{"compound": "MoPtNi2", "space_group": "I4/mmm, No. 139", "method": "RPA@r2SCAN", "total energy with respect to the I-4m2 structure [meV/atom]": 56.09}